Computed values

a Si dangling bond (backed by two Si and one Ge) near the interface of HfO2/SiO2 on Si0.75Ge0.25(001) strained to Si, 0.4 Å into the Si0.75Ge0.25 from interface 1, the upper (001) face of Si0.75Ge0.25 against SiO2, total charge 0, reaction: Si-H + H2O → Si-OH + H2
functional: r²SCAN
remark: one path at one site in one model; the products have a lower arrangement; not checked against measurements
energy of the final state relative to the neutral passivated site alone and H2O in the gas: -0.16 eV

a Ga dangling bond (backed by two As and one O) near the interface of Al2O3 on cation-terminated In0.5Ga0.5As(001), 0.5 Å into the In0.5Ga0.5As from interface 2, the lower cation-terminated (001) face of In0.5Ga0.5As against Al2O3, total charge 0, reaction: Ga-F + H2O → Ga-OH + HF
functional: r²SCAN
remark: one path at one site in one model; an end point may not be fully relaxed; the path dips below its end; not checked against measurements
energy of the final state relative to the neutral passivated site alone and H2O in the gas: 0.02 eV